Computed values

compound	space group	functional	result	measured
Cu2Co2SnS5	C2	r²SCAN	D_calc 4.58 g/cm³; formation energy with respect to competing phases 4 meV atom⁻¹; cohesive energy 4.00 eV atom⁻¹	-
monoclinic SnFr3Br5	C2/c, No. 15	r²SCAN+rVV10	D_calc 5.11 g/cm³; formation energy with respect to competing phases 9 meV atom⁻¹	-
Li2CaHfO4	C2/m	PBEsol	D_calc 5.38 g/cm³	-
rhombohedral HgSrSe2	R-3m, No. 166	r²SCAN	D_calc 4.80 g/cm³; formation energy with respect to competing phases 89 meV atom⁻¹; cohesive energy 3.06 eV atom⁻¹	-
orthorhombic CuAc2RbSe4	Cmcm, No. 63	r²SCAN+rVV10	D_calc 6.10 g/cm³; cohesive energy 4.74 eV atom⁻¹	-
monoclinic FeSeO4F	C2/c, No. 15	r²SCAN+U	D_calc 4.01 g/cm³	-
Sc2CoRh	Fm-3m	r²SCAN	D_calc 6.48 g/cm³; cohesive energy 5.24 eV atom⁻¹; DOS at EF 0.269 per eV per atom	-
ZrMn2Fe4Ga6	Immm	r²SCAN	D_calc 7.70 g/cm³; formation energy with respect to competing phases 17 meV atom⁻¹; cohesive energy 3.95 eV atom⁻¹; DOS at EF 0.42 per eV per atom	-
orthorhombic TiOF	Pmmn, No. 59	r²SCAN+rVV10	D_calc 4.10 g/cm³; cohesive energy 6.24 eV atom⁻¹	TiOF (rutile, P42/mnm): density 4.22 g/cm³ (X-ray density, X-ray cell)
Ra2CoNbO6	I4/mmm	r²SCAN+U	D_calc 8.30 g/cm³; formation energy with respect to competing phases 42 meV atom⁻¹	-
triclinic MoB2O6	P1, No. 1	r²SCAN	D_calc 3.25 g/cm³; cohesive energy 6.18 eV atom⁻¹	-
orthorhombic Al3Pt	Pnma, No. 62	r²SCAN	D_calc 7.04 g/cm³; formation energy with respect to competing phases 35 meV atom⁻¹; cohesive energy 4.81 eV atom⁻¹; DOS at EF 0.25 per eV per atom	-